First-principles data

Q: What does r2SCAN on r2SCAN+rVV10 geometries give for a free-standing brookite TiO2(001) slab with 4 cation layers (Miller indices referred to a 9.2 × 5.4 × 5.1 Å cell, clean surface) (remark: not checked against measurements; these methods wrongly put other TiO2 phases below rutile)?
A: The ΔE vs. bulk rutile (P42/mnm) is 428.4 meV per cation and the ΔE_bulk of the parent crystal vs. rutile (P42/mnm) is -28.7 meV per cation.